## Zr13Re2Te12 [Cm], far configuration
r2SCAN results
shortest distance between the two Re atoms: 5.731 Å

## Hf5Ru6Sn (001) surface [Immm], 13.6 Å thin film
optB88-vdW results
work function: 4.79 eV

## AgPSe [Pnma]
PBEsol results
volume: 22.0 Å³ per atom

## ThSi2-type YSi2 (110) surface [I41/amd], 13.8 Å thin film
LDA results
remark: doubtful: it includes the strain energy of another functional's geometry
surface energy: 0.98 J/m²

## Cu4In4SeS7 [Imm2]
PBEsol results
reflectance at 589 nm: 27.37 %
refractive index at 589 nm: 2.915
extinction coefficient at 589 nm: 0.853
refractive index at 193 nm: 1.832
extinction coefficient at 193 nm: 1.748

## In4GaAs4Sb (010) surface [Imm2], 8.6 Å thin film
PBEsol results
ionization potential: 4.65 eV

## LiSr4Ta2NbO12 [I4/mmm]
HSE06 results
calculated band gap: 4.11 eV

## Ba2Co5Ge4 [C2/m]
PET-OMat-S (machine-learned potential) results
volume: 19.3 Å³ per atom

## LaCuO3 (010) surface [Pbcm], 12.6 Å thin film
vdW-DF-C09 results
remark: doubtful: it includes the strain energy of another functional's geometry
surface energy: 1.31 J/m²

## Y2ScAlO6 [C2/m], P substituting for O (3-fold site), 1 in 36
r2SCAN results
calculated widest gap near the Fermi level: 2.225 eV
calculated gap between filled and empty levels: 1.038 eV

## Sc6Se5S (010) surface [C2/m], 5.7 Å thin film
PBEsol results
work function: 3.15 eV

## Ge3Si7C2 [P3m1], neutral oxygen in an interstitial position, 36-atom supercell
LDA results
remark: doubtful: the cells may differ in a second way, such as a distortion that only some of them made, so their differences needn't come from the stated change
density of states within about 0.4 eV of the Fermi level: 0.114 states/eV per atom

## trirutile Ta2VO6, nickel dopant on a vanadium site, substituted fraction x = 1/4
r2SCAN results
remark: not the ground state
lattice constant a: 4.762 Å
lattice constant c: 9.099 Å
mean distance from the doped site to its 6 nearest neighbours: 2.089 Å
change in volume per atom: -0.528 %

## Hf4TiCN4 [I4/m], arsenic dopant on a nitrogen site, substituted fraction x = 1/16
r2SCAN results
density of states within about 0.4 eV of the Fermi level: 0.313 states/eV per atom

## CaYPt2 [P4/mmm]
vdW-DF-C09 results
remark: doubtful: it includes the strain energy of another functional's geometry
energy of formation: -1.10 eV per atom

## Al5S8 [F-43m], P substituting for S (3-fold site), 1 in 32
LDA results
density of states within about 0.4 eV of the Fermi level: 0.242 states/eV per atom

## CdZn7SeTe7 [Pm], neutral Zn interstitial, 32-atom cell, from the pure elements
SevenNet-l3i5 (machine-learned potential) results
defect formation energy: 1.12 eV

## TiV3O8 [Pm], neutral vacant oxygen site (site 4 of 8), 24-atom supercell
PBEsol results
density of states within about 0.4 eV of the Fermi level: 0.392 states/eV per atom
spin polarisation near the Fermi level: 56.20 %
net spin moment of the cell: 7.991 μB
largest spin moment on one atom: 1.136 μB

## In2CrO6 [I-42m]
r2SCAN results
calculated band gap: 2.05 eV

## In6GaBi [P4/mmm], magnesium dopant on an indium site (next to 4 Ga and 8 In), substituted fraction x = 1/24
LDA results
remark: doubtful: it includes the strain energy of another functional's geometry
substitution energy: -0.24 eV

## Ba3IrO6 [C2/m], (010) surface, 12.0 Å film
r2SCAN results
remark: not the ground state
largest spin moment on one atom: 1.355 μB

## In3BiTe4 (100) surface [I4/mmm], 9.4 Å thin film
HSE06 results
calculated band gap: 0.00 eV

## RuIr2Co (100) surface [I4/mmm], 7.5 Å thin film
PBEsol results
remark: doubtful
work function: 5.31 eV

## Ca2HfIr3 [P63/mmc], neutral hafnium antisite on the iridium site, 36-atom supercell, referenced to the pure elements
TM results
remark: doubtful: it includes the strain energy of another functional's geometry
defect formation energy: 1.54 eV

## HfFePdAl [I-4m2], neutral aluminum antisite on the palladium site, 32-atom supercell
r2SCAN results
density of states within about 0.4 eV of the Fermi level: 0.533 states/eV per atom
spin polarisation near the Fermi level: 0.38 %
net spin moment of the cell: 0.151 μB
largest spin moment on one atom: 2.022 μB

## CdSnWO6 [P42nm], neutral vacant cadmium site, 36-atom supercell
HSE06 results
net spin moment of the cell: 2 μB
largest spin moment on one atom: 0.519 μB

## Ga4N3P [I-42m], carbon dopant on a nitrogen site (site 2 of 2), x_C = 16.7%
HSE06 results
remark: doubtful: the cells may be in different spin or electronic states, so their differences needn't come from the stated change
calculated widest gap near the Fermi level: 0.613 eV

## PtCuZn3 [C2/c]
r2SCAN results
shortest distance between two atoms: 2.636 Å

## BaTaRhO6 [P312]
LDA results
largest spin moment on one atom: 0.995 μB

## LaRhGa3 (100) surface [I4mm], 6.4 Å thin film
HISS results
calculated band gap: 0.00 eV

## Sn3Ge3Se5Te [P3m1], antimony dopant on a tin site (site 2 of 3), substituted fraction x = 1/9
HSE06 results
calculated gap between filled and empty levels: 0.000 eV

## NbMoSe4, neutral vacant selenium site (next to 2 Mo and 1 Nb) in a sheet, 36-atom supercell
r2SCAN results
height between the outermost atoms: 3.407 Å
mean outward shift of the defect site's first shell of neighbours: 0.209 Å
largest shift of a host atom: 0.545 Å